Simulation summary

When IrInBiO6 [P-31c, No. 163] (at 300 K) is calculated with r2SCAN, the lattice thermal conductivity along the a axis is 1.8 W/m-K, the κ_L,b is 1.8 W/m-K and the κ_ph ∥ c is 1.8 W/m-K.

We ran r2SCAN on Zr2S [Pnnm] (at 600 K) (remark: metallic, and in good metals electrons carry most of the heat; by PBEsol, their part is 6.1 W/(m K) at 300 K; the lattice part leaves out scattering by electrons, so may be too high) and found that its lattice thermal conductivity along the a axis is 3.0 W/m-K, its κ_L,b is 2.4 W/m-K and its κ_ph ∥ c is 6.0 W/m-K.

We ran r2SCAN on β-lanthanum pentaborate (at 300 K) and found that its lattice heat conductivity is 3.9 W/m-K, its lattice thermal conductivity κ_pure of isotopically pure material is 3.9 W/m-K, its lattice contribution to the thermal conductivity with 100 nm grains is 2.8 W/m-K, its phonon thermal diffusivity D_ph is 1.8 mm²/s, its isochoric heat capacity Cv is 2.19 MJ/(m³ K) and its heat-capacity-weighted anharmonic phonon linewidth as a percentage of frequency is 1.1.

We ran r2SCAN on GaInN2 [I-42d, No. 122] (at 600 K) and found that its lattice thermal conductivity along the a axis is 27 W/m-K, its κ_L,b is 27 W/m-K and its κ_ph ∥ c is 26 W/m-K.

We ran r2SCAN on H-neodymium borate (at 600 K) and found that its lattice heat conductivity is 1.5 W/m-K, its lattice thermal conductivity κ_pure of isotopically pure material is 1.5 W/m-K, its lattice contribution to the thermal conductivity with 100 nm grains is 1.4 W/m-K, its phonon thermal diffusivity D_ph is 0.51 mm²/s, its isochoric heat capacity Cv is 2.91 MJ/(m³ K) and its heat-capacity-weighted anharmonic phonon linewidth as a percentage of frequency is 6.1.

When chalcopyrite GaInSb2 (at 600 K) is calculated with r2SCAN+rVV10, the lattice heat conductivity is 5.9 W/m-K, the lattice thermal conductivity κ_pure of isotopically pure material is 5.9 W/m-K, the lattice contribution to the thermal conductivity with 100 nm grains is 2.7 W/m-K, the phonon thermal diffusivity D_ph is 4.5 mm²/s, the isochoric heat capacity Cv is 1.31 MJ/(m³ K) and the heat-capacity-weighted anharmonic phonon linewidth as a percentage of frequency is 1.9.

When CmHCl2 [R3m, No. 160] (at 300 K) is calculated with r2SCAN+rVV10, the lattice heat conductivity is 9.1 W/m-K, the lattice thermal conductivity κ_pure of isotopically pure material is 9.1 W/m-K, the lattice contribution to the thermal conductivity with 100 nm grains is 5.5 W/m-K, the phonon thermal diffusivity D_ph is 6.0 mm²/s, the isochoric heat capacity Cv is 1.52 MJ/(m³ K) and the heat-capacity-weighted anharmonic phonon linewidth as a percentage of frequency is 1.5.

When Cu3RbSe2 [P-3m1, No. 164] (at 300 K) is calculated with r2SCAN+rVV10, the lattice thermal conductivity along the a axis is 1.5 W/m-K, the κ_L,b is 1.5 W/m-K and the κ_ph ∥ c is 1.1 W/m-K.

When Pd9Mn7 [I4/mmm, No. 139] (at 600 K) is calculated with r2SCAN (remark: metallic, and in good metals electrons carry most of the heat; by PBEsol, their part is 56 W/(m K) at 300 K; the lattice part leaves out scattering by electrons, so may be too high), the lattice heat conductivity is 2.9 W/m-K, the lattice thermal conductivity κ_pure of isotopically pure material is 2.9 W/m-K, the lattice contribution to the thermal conductivity with 100 nm grains is 2.4 W/m-K, the phonon thermal diffusivity D_ph is 1.0 mm²/s, the isochoric heat capacity Cv is 2.77 MJ/(m³ K) and the heat-capacity-weighted anharmonic phonon linewidth as a percentage of frequency is 2.8.

We ran r2SCAN on Ga4SrBaO8 [Imm2, No. 44] (at 300 K) and found that its lattice thermal conductivity along the a axis is 2.4 W/m-K, its κ_L,b is 2.2 W/m-K and its κ_ph ∥ c is 2.3 W/m-K.

We ran r2SCAN on GaZrHf [Fmmm, No. 69] (at 600 K) (remark: metallic, and in good metals electrons carry most of the heat; the lattice part leaves out scattering by electrons, so may be too high) and found that its lattice thermal conductivity along the a axis is 4.2 W/m-K, its κ_L,b is 3.5 W/m-K and its κ_ph ∥ c is 3.7 W/m-K.

When MnZnCa3O6 [R-3c, No. 167] (at 300 K) is calculated with r2SCAN+U, the lattice heat conductivity is 3.7 W/m-K, the lattice thermal conductivity κ_pure of isotopically pure material is 3.7 W/m-K, the lattice contribution to the thermal conductivity with 100 nm grains is 3.1 W/m-K, the phonon thermal diffusivity D_ph is 1.3 mm²/s, the isochoric heat capacity Cv is 2.87 MJ/(m³ K) and the heat-capacity-weighted anharmonic phonon linewidth as a percentage of frequency is 3.2.

We ran r2SCAN+rVV10 on AgGdBaS3 [Cmcm, No. 63] (at 600 K) and found that its lattice thermal conductivity along the a axis is 1.5 W/m-K, its κ_L,b is 0.76 W/m-K and its κ_ph ∥ c is 0.88 W/m-K.

We ran r2SCAN+rVV10 on Ca6N2Te3 [R-3c, No. 167] (at 600 K) and found that its lattice heat conductivity is 1.4 W/m-K, its lattice thermal conductivity κ_pure of isotopically pure material is 1.4 W/m-K, its lattice contribution to the thermal conductivity with 100 nm grains is 1.2 W/m-K, its phonon thermal diffusivity D_ph is 0.85 mm²/s, its isochoric heat capacity Cv is 1.65 MJ/(m³ K) and its heat-capacity-weighted anharmonic phonon linewidth as a percentage of frequency is 6.3.

We ran r2SCAN on Ba4InTaO8 [Cmmm] (at 300 K) and found that its lattice heat conductivity is 3.2 W/m-K, its lattice thermal conductivity κ_pure of isotopically pure material is 3.3 W/m-K, its lattice contribution to the thermal conductivity with 100 nm grains is 2.4 W/m-K, its phonon thermal diffusivity D_ph is 1.5 mm²/s, its isochoric heat capacity Cv is 2.14 MJ/(m³ K) and its heat-capacity-weighted anharmonic phonon linewidth as a percentage of frequency is 3.3.

When SnO [Pmn21] (at 600 K) is calculated with r2SCAN+rVV10, the lattice thermal conductivity along the a axis is 13 W/m-K, the κ_L,b is 1.8 W/m-K and the κ_ph ∥ c is 3.5 W/m-K.